DFT results

With r2SCAN+rVV10, we obtain for monoclinic C₂H₉BKN (P2₁/c) an occupation n_3p per K atom of 6.0, an occupied K 3p band center relative to the valence band maximum of -13.10 eV, an occupation n_2p per B atom of 2.4, an occupied B 2p band center relative to the valence band maximum of -3.17 eV, an occupation n_2p per C atom of 3.1 and an occupied C 2p band center relative to the valence band maximum of -5.62 eV.
Calculations on monoclinic SbAsSe₃ (P2₁/m) with r2SCAN+rVV10 yield an occupation n_5s per Sb atom of 1.9, an occupied Sb 5s band center relative to the valence band maximum of -8.62 eV, an occupation n_5p per Sb atom of 2.6, an occupation n_4s per As atom of 1.9, an occupied As 4s band center relative to the valence band maximum of -10.48 eV and an occupation n_4p per As atom of 2.7.
Calculations on Ba2GeSi (P21/m) with r²SCAN yield an occupation n_5p per Ba atom of 6.0, an occupied Ba 5p band center relative to the Fermi level of -14.19 eV, an occupation n_4s per Ge atom of 1.6, an occupied Ge 4s band center relative to the Fermi level of -8.33 eV, an occupation n_4p per Ge atom of 3.6 and an occupied Ge 4p band center relative to the Fermi level of -2.32 eV.
Calculations on rhombohedral Sn₂NaCsI₆ (R3) with r2SCAN+rVV10 yield an occupation n_5p per Cs atom of 6.0, an occupied Cs 5p band center relative to the valence band maximum of -8.64 eV, an occupation n_5s per Sn atom of 1.9, an occupied Sn 5s band center relative to the valence band maximum of -6.13 eV, an occupation n_5p per Sn atom of 1.7 and an occupation n_5p per I atom of 5.4.
Calculations on monoclinic barium zinc orthosilicate (BaZnSiO₄) (Cm) with r²SCAN yield an occupation n_5p per Ba atom of 5.9, an occupied Ba 5p band center relative to the valence band maximum of -10.97 eV, an occupation n_3d per Zn atom of 9.9, an occupied Zn 3d band center relative to the valence band maximum of -4.24 eV, an occupation n_3p per Si atom of 0.9 and an occupied Si 3p band center relative to the valence band maximum of -3.75 eV.
Calculations on hexagonal Al₃GaZn₂ (P6₃/mmc) with r²SCAN yield an occupation n_3d per Zn atom of 9.9, an occupied Zn 3d band center relative to the Fermi level of -7.97 eV, an occupation n_4s per Ga atom of 1.2, an occupied Ga 4s band center relative to the Fermi level of -5.58 eV, an occupation n_4p per Ga atom of 2.0 and an occupied Ga 4p band center relative to the Fermi level of -4.72 eV.
Calculations on monoclinic YYb₃S₆ (P2₁/m) with r²SCAN yield an occupation n_5d per Yb atom of 1.9, an occupation n_4f per Yb atom of 13.3, an occupied Yb 4f band center relative to the Fermi level of -1.63 eV, an occupation n_4d per Y atom of 1.7, an occupation n_3p per S atom of 4.7 and an occupied S 3p band center relative to the Fermi level of -2.06 eV.
With r²SCAN, we obtain for tetragonal GaPt₂LaGe (P4/nmm) an occupation n_4s per Ga atom of 1.1, an occupied Ga 4s band center relative to the Fermi level of -6.63 eV, an occupation n_4p per Ga atom of 2.1, an occupied Ga 4p band center relative to the Fermi level of -3.15 eV, an occupation n_4s per Ge atom of 1.4 and an occupied Ge 4s band center relative to the Fermi level of -9.31 eV.
Calculations on RhSi64 (P-43m) with r²SCAN yield an occupation n_4d per Rh atom of 8.6, an occupied Rh 4d band center relative to the Fermi level of -2.89 eV, an occupation n_3p per Si atom of 2.8 and an occupied Si 3p band center relative to the Fermi level of -3.88 eV.
Calculations on Sr4Ca5La (P4/mmm) with r²SCAN yield an occupation n_5d per La atom of 2.7, an occupied La 5d band center relative to the Fermi level of -0.75 eV, an occupation n_4f per La atom of 0.1 and an occupied La 4f band center relative to the Fermi level of -0.39 eV.
With r2SCAN+rVV10, we obtain for ZnInGaTe2S2 (C2) an occupation n_3p per S atom of 4.8 and an occupied S 3p band center relative to the valence band maximum of -3.04 eV.
Calculations on C4H5N3O5 (P-1) with r2SCAN+rVV10 yield an occupation n_2p per N atom of 3.0 and an occupied N 2p band center relative to the valence band maximum of -5.31 eV.